amorphous InGaZnO$_4$ cooled from the melt at 270 K/ps, Ga atom (bonded to 4 O; 3.52 Å from the defect) at an O vacancy holding one H (charge -1; as H on metal; the missing O was bonded to 1 In, 1 Ga and 2 Zn; nearest metals Zn at 1.7 Å, Zn at 1.8 Å, Ga at 1.8 Å, In at 2.6 Å and Zn at 3.3 Å) by LAK on r²SCAN geometries (remark: such values missed their lab check; a learned potential made the glass; it may ionize in a larger cell; metals trap two of the electrons, and in HSE06 such forms are almost never as stable as charge +1) => C_Q(⁷¹Ga) 14.0 MHz